## free-standing (111) slab of polar orthorhombic (Pca21) ZrO₂ with 5 cation layers, polar axis c, in-plane lattice relaxed, with areas as cut, with 1 × (OH⁻ added on the positive face and H⁺ added on the negative face) per 46 Å² cell
one-shot HSE06 on r²SCAN+rVV10 orbitals and geometries results
remark: not checked against measurements; sensitive to the arrangement of H
change in ionisation energy from the bare film (from the bulk band edge, mean of both faces): -0.92 eV

## isolated slab with 4 metal-atom layers built from bulk P42/nmc HfO₂ in the (110) orientation, Miller indices referred to a 3.6 × 3.6 × 5.2 Å cell, 2 H₂O adsorbed per 26 Å² surface cell on each side
one-shot HSE06 on r²SCAN+rVV10 orbitals and geometries results
remark: not checked against measurements; the bare film was held to its symmetry; sensitive to the arrangement of H
change in ionisation energy from the bare film (from the bulk band edge, mean of both faces): -2.52 eV

## isolated slab with 6 metal-atom layers built from bulk P42/nmc Hf₀.₅Zr₀.₅O₂ in the (110) orientation, 3.6 x 3.6 x 5.2 Å reference cell for hkl, interleaved Hf and Zr planes, top and bottom surfaces each with 1 HF adsorbed per 26 Å² cell
one-shot HSE06 on r²SCAN+rVV10 orbitals and geometries results
remark: not checked against measurements; it may have no barrier to the lower form; sensitive to the arrangement of H; only metastable
change in ionisation energy from the bare film (from the bulk band edge, mean of both faces): -0.03 eV